An O atom (bonded to 2 In and 2 Zn; 2.64 Å from the defect) at an O vacancy holding one H (charge +1; as H on metal; the missing O was bonded to 3 In; nearest metals In at 1.9 Å, In at 2.1 Å, In at 2.1 Å, Zn at 3.2 Å and Zn at 3.4 Å) in underdense amorphous InGaZnO4 of density 4.75 g/cm³ was studied in r²SCAN (remark: not checked against measurements; a learned potential made the glass; without the cell's charged background, about 0.2 eV higher per unit of positive charge; with the core hole its sign may differ), where its initial-state O 1s core-level binding energy shift relative to the O average in the defect-free film equals -0.10 eV and its defect-induced initial-state shift in the O 1s binding energy of the same atom equals 0.20 eV.